First-principles data

r2SCAN+rVV10 predicts that the (001) surface of antipolar orthorhombic (Pbca) HfO2 (long axis a, with water at a chemical potential of -1.0 eV from a free molecule's energy at 0 K, lowest termination found) (remark: not checked against measurements) has a water coverage of 9.6 H2O per nm².
HSE06-D3(BJ)//r2SCAN+rVV10 predicts that a neutral P atom on As's site in adsorbate-free GaAs(110) (1.35 nm² supercell) (remark: r2SCAN+rVV10 missed its lab check) has an E$_{seg}$ (layer 6 → top layer), negative if favorable of 0.17 eV, a total-energy difference E$_{2nd}$ layer − E$_{6th}$ layer of -0.01 eV, a segregation energy from the 6th to the 3rd atomic layer, negative if favorable of 0.03 eV and an E$_{seg}$(6→4), negative = favourable of 0.00 eV.
ωB97M-V without VV10//ωB97X-D3(BJ) predicts that gaseous SnHEt (name: ethylhydridotin) has a dipole moment μ of 0.59 D.
r2SCAN+rVV10 gives XeF$_2$ adsorption on Ge(100)-2×1 with a single H on each atom of every dimer (molecularly adsorbed at 0.78 per nm²) (remark: at best metastable, as a reacted form is lower in r2SCAN+rVV10) a net charge of the adsorbed species by Bader partitioning of -0.08 e and an adsorption-induced vacuum level shift of 0.07 eV.
r2SCAN+rVV10 on rescaled rev-vdW-DF2 geometries gives the Si-terminated C54-TiSi$_2$(111) surface with one Si atom at 0.6 Å depth replaced by Zn (c > b > a cell setting) (remark: the same calculation in rev-vdW-DF2 missed its lab check on pure metals; the clean surface is partly reconstructed) an E$_{sub}$ (Zn replacing Si, solid Zn and Si as references) of 0.65 eV and an energy of the impurity at this site relative to the same kind of site 4.4 Å deep (negative means more stable here) of -0.21 eV.
r2SCAN ΔSCF predicts that an O atom (of a hydroxyl; neighbours Zn at 2.02 Å (which has 4 O), Ga at 2.14 Å (6 O), In at 2.28 Å (5 O); H at 0.972 Å; 0.97 Å from the defect) at interstitial H (charge +1; as a hydroxyl; nearest metals Zn at 2.4 Å, Zn at 2.5 Å, Ga at 2.6 Å, Zn at 2.7 Å and In at 2.7 Å) in amorphous In-Ga-Zn oxide (In:Ga:Zn = 1:3:2) (remark: a learned potential made the glass; without the cell's charged background, about 0.2 eV higher per unit of positive charge) has an oxygen 1s core-level binding energy minus its mean value in the film without defects of 1.50 eV.
PBEsol ΔSCF on HSE06 geometries predicts that an O atom (bonded to 3 Ga at 1.86 to 2.02 Å and 1 Zn at 2.12 Å; 6.3 Å into the amorphous InGa3Zn2O8 from the interface) in a stack of all-amorphous HfO$_2$-on-InGa$_3$Zn$_2$O$_8$ stack (remark: atoms' shifts narrowly missed their lab check; one small model of the interface) has an O 1s XPS peak shift towards higher binding energy from the average position inside the amorphous InGa$_3$Zn$_2$O$_8$ of 0.98 eV, an O 1s BE shift due to initial-state effects, relative to the average BE inside the a-InGa$_3$Zn$_2$O$_8$ layer of 0.91 eV and a final-state contribution to the O 1s core-level shift relative to the mean line inside the amorphous InGa$_3$Zn$_2$O$_8$ of 0.07 eV.
r2SCAN predicts that an O atom (bonded to 2 In, 1 Ga and 1 Zn at 1.92 to 2.18 Å) in InGaZnO$_4$ (amorphous, low density, 5.24 g/cm³) (pristine, quenched model 7) (remark: such values missed their lab check; a learned potential made the glass) has a ¹⁷O NMR quadrupolar coupling parameter C_Q of 2.70 MHz and an EFG asymmetry parameter η of 0.46.
transition-state theory on ωB97M-V//r2SCAN+rVV10 gives the reaction O-H* + HfCp(NMe2)3 → O-Hf(C5H5)(NMe2)2* + HNMe2 (HfCp(NMe2)3 = (cyclopentadienyl)tris(dimethylamido)hafnium) at a full inhibitor layer of butyltrihydroxysilane (bound by Si(nBu)(OH)3 + H* → SiC4H11O2* + H2O; 2.8 per nm²) on amorphous SiO$_2$ with 4.1 OH/nm² (in-plane cell area 1.45 nm², pressure of the gas 10 Pa) (remark: not checked against measurements; an unconfirmed saddle; one patch of a glass that a learned potential made; the slab has a lower form; with estimated vibrations) a log10 of the rate constant from the adsorbed state in s⁻¹ at 250 °C of -0.5.
PBE0-D3(BJ)/SMD//B3LYP-D4 with 12 explicit outer waters predicts that the aqueous half-reaction [RuO4] + e⁻ ⇌ [RuO4]⁻ (remark: the method's mean absolute error on like measurements is 0.19 V) has a standard-state reduction potential referenced to SHE of 1.46 V.
HSE06 on r2SCAN+rVV10 geometries gives tetragonal (P42/nmc) HfO2 with Sc on 12.5% of the cation sites and Nb on 12.5% of the cation sites (stress-free, one quasi-random Hf24Sc4Nb4O64 cell) (remark: not checked against measurements) a highest occupied state relative to that of the ferroelectric Pca2_1 phase (anion alignment) of -0.16 eV and a CBM relative to the polar Pca21 phase's CBM, anion-aligned of 0.13 eV.
rev-vdW-DF2 predicts that CH$_3$N(CH$_2$)CHCN(CH$_2$)CH$_3$* dissociation to CH$_3$N(CH$_2$)CCHN(CH$_2$)CH$_2$* + H* on Ni-terminated δ-Ni$_2$Si(100) (cell axes ordered b < a < c) (remark: the barrier may be too low, as DFT didn't follow the whole path) has a C-H bond length in the transition state (breaking bond) of 2.05 Å, an abs(ν$_{imag}$) at the TS, rigid slab of 96 cm⁻¹, a Bader charge on the adsorbate in the transition state (net) of -0.66 e and a ZPE difference between transition state and initial state of -0.15 eV.
r2SCAN+rVV10 gives the polar Pca2₁ phase of Hf$_{0.5}$Zr$_{0.5}$O$_2$ with 6.25 cat.% Al and compensating vacancies on 1.56% of O sites (on a (111) polar-phase template at -2% epitaxial strain, in its own energetically favored orientation, one Hf$_{15}$Zr$_{15}$Al$_2$O$_{63}$ quasirandom configuration) (remark: the best-oriented polar phase is strongly distorted) a volume per cation of 33.00 Å^3 and a mean biaxial stress (tension positive) of -3.9 GPa.
LDA gives HfO$_2$ with the monoclinic P21/c structure, Ca acceptors on 6.25% of the cation sublattice, O-site vacancies (3.12%) providing charge compensation (on a (001) polar-phase template at +2% epitaxial strain, in its own energetically favored orientation, one Hf$_{30}$Ca$_2$O$_{62}$ quasirandom configuration) (remark: not checked against measurements) a smallest of the three pseudocubic lattice parameters of 5.080 Å, a b$_{pc}$ (a$_{pc}$ ≤ b$_{pc}$ ≤ c$_{pc}$) of 5.094 Å and a longest pseudocubic lattice parameter of 5.294 Å.
HSE06-D3(BJ)//r2SCAN+rVV10 gives the etch step HF(g) → F (on 1 Si) + H (on 1 N), with the surface's N-Si parted (HF splitting its H-F bond, starting over Si and N) on β-Si$_3$N$_4$(10-10) surface without terminating groups (cell area 1.32 nm²) a theoretical E$_g$ of the thin slab before reaction, surface states included of 2.73 eV, a vacuum-aligned HOMO level of the starting slab of -5.69 eV, a lowest unoccupied level of the slab relative to the vacuum level before reaction of -2.96 eV and a theoretical E$_{gap}$ (thin slab, incl. surface states, TS) of 2.76 eV.
HSE06 predicts that Mo substituting for Ge (Mo$_\text{Ge}$) in α-germanium monotelluride (remark: spin-orbit coupling matters here, and is left out; a less sure level; may be too deep; less sure for a partly filled d or f shell; this method missed its lab check) has a (+1/0) defect level above the top of the valence band of 0.54 eV and a donor ionization energy (+1/0) of 0.19 eV.